First-principles data

compound & symmetry & system & functional & remark & ionization potential (IP) [eV] \\
\hline
Ni$_{2}$SeS$_{3}$ & - & 2D sheet & LDA & - & 5.3 \\
LiAgSO$_{4}$ & No. 82 & (100) slab, film thickness 10.1 Å & GGA-PBEsol & - & 6.7 \\
germanium disulfide & No. 43 & (100) slab, film thickness 11.9 Å & N12-SX & doubtful: the cells may differ in a second way, such as a distortion that only some of them made, so their differences needn't come from the stated change & 6.8 \\
zircon-type lutetium orthovanadate & - & (100) slab, film thickness 10.5 Å & HISS+SOC & - & 9.1 \\
BaPdO$_{3}$ & No. 12 & (110) slab, film thickness 9.7 Å & r²SCAN & - & 4.0 \\
MgCd$_{2}$STe$_{2}$ & No. 8 & (010) slab, film thickness 4.4 Å & r²SCAN+D3(BJ)-ATM & - & 6.1 \\
BaZnGe & P63/mmc & (11-20) surface, 8.8 Å film & r²SCAN & - & 3.0 \\
Cs$_{2}$CuMnCl$_{6}$ & No. 139 & (100) slab, film thickness 3.6 Å & GGA-PBEsol & - & 5.8 \\
scandium(III) telluride & No. 167 & (10$\bar{1}$1) slab, film thickness 8.9 Å & LDA & - & 5.6 \\
Ga$_{3}$AlN$_{4}$ & No. 160 & (11$\bar{2}$0) slab, film thickness 6.3 Å & HSE & - & 6.4 \\
BeHg2Te3 & Cmc21 & (100) surface, 19.6 Å film & LDA & - & 5.2 \\
TiTaO4 & P2/c & (010) surface, 5.6 Å film & r²SCAN & - & 4.3 \\
InAl$_{2}$B$_{2}$As$_{5}$ & No. 160 & (11$\bar{2}$0) slab, film thickness 3.8 Å & HISS & - & 6.1 \\
CaZnP & No. 12 & (110) slab, film thickness 7.4 Å & GGA-PBEsol & - & 3.9 \\
cesium hexachloroplumbate(IV) & No. 164 & (10$\bar{1}$0) slab, film thickness 12.6 Å & N12 & - & 6.4 \\
ZnInNO & No. 29 & (100) slab, film thickness 11.7 Å & r²SCAN & - & 5.5 \\